At the Boltzmann equation in the hybrid HSE06 level, double perovskite Ba₂MgTeO₆ shows an off-diagonal share of the lattice thermal conductivity at 300 K in an HSE06 BTE calculation of 3.59 %, a HSE06 Boltzmann-transport lattice thermal conductivity anisotropy (highest/lowest direction) at 300 K of 1.00, a lowest principal lattice thermal conductivity (LTC) at 300 K from an HSE06 phonon BTE calculation of 6.67 W/m·K, a phonon ⟨Γ/ω⟩ at 300 K (HSE06, BTE) of 1.78 % and a directionally averaged HSE06 κL at 300 K of 6.67 W/m·K.

According to Boltzmann equation in PET-MAD, on a structure that the potential relaxed and DFT didn't, In₂GeS [Pna2₁] (temperature: 300) has an average lattice thermal conductivity at 300 K from the Boltzmann transport equation with a machine-learned potential of 5.04 W/m·K, a κL along the highest-κL direction (BTE, MLIP, 300 K) of 5.43 W/m·K, a κL along the lowest-κ direction at 300 K (MLIP, BTE) of 4.55 W/m·K, a ratio of κL along the most conductive direction to that along the least conductive at 300 K (Boltzmann transport, ML interatomic potential) of 1.19, a MLIP-BTE average κ_lat at 300 K with no isotope scattering of 5.08 W/m·K and an avg. phonon linewidth/frequency (300 K, BTE, ML potential) of 1.24 %.

At the r2SCAN meta-GGA level, Pt₄ZnSi₃ [Pmn2₁] shows a lowest principal value of ρe-ph at 300 K from the r2SCAN functional of 27.82 μΩ-cm, a ρ_max/ρ_min over crystal directions in r2SCAN of 2.71, a phonon-limited resistivity at 77 K from the Ziman formula (r2SCAN) of 8.77 μΩ-cm, a temperature coefficient of resistivity (TCR) due to electron-phonon scattering at 300 K, calculated with r2SCAN of 0.358 % per K, a r2SCAN Drude scattering time τ at 300 K of 12.7 fs and an intraband plasma energy at the r2SCAN level of 2.87 eV.

At the r²SCAN+rVV10 level, GaAlTe₂ [R3m] (temperature: 300) shows a phonon thermal conductivity along the c axis at 300 K from r2SCAN Boltzmann transport calculations of 1.68 W/m·K.

At the r²SCAN+rVV10 level, a (0001)-oriented surface of Mo₂CCl₂ [P-3m1] shows a surface energy of 0.16 J/m².

According to DFT (PBEsol), Ag₂MgSiTe₄ [I-42m] (temperature: 300) has a maximum directional κ_lat at T = 300 K from the phonon BTE with PBEsol force constants of 1.21 W/m·K, a directionally averaged isotopically pure lattice thermal conductivity κ_lat at 300 K from the Boltzmann transport equation with the PBEsol functional of 1.11 W/m·K, a PBEsol-BTE ratio of four-phonon to total scattering for heat-transporting modes at T = 300 K of 25.8 %, a mean free path at which the normalised cumulative κph reaches 0.5 at 300 K in PBEsol BTE calculations of 18.4 nm, a lattice thermal conductivity along the a axis at 300 K from the Boltzmann transport equation with the PBEsol functional of 1.21 W/m·K and a BTE-calculated LTC parallel to the b axis at 300 K using the PBEsol functional of 1.21 W/m·K.

At the r2SCAN meta-GGA level, spinel Co3Se4 [Fd-3m] shows a ρ_calc of 6.58 g/cm^3, an E_hull (compound itself excluded from the hull) of -18 meV/atom and a cohesive energy Ec of 3.80 eV atom⁻¹. Experiment gives Co3Se4 (Fd-3m) a density of 6.17 g/cm³ (bornhardtite).

According to r²SCANh, Ba₈ZrTi₇O₂₄ [I4mm] (remark: without LO-TO splitting) has a highest Γ-point phonon frequency of 817 cm⁻¹.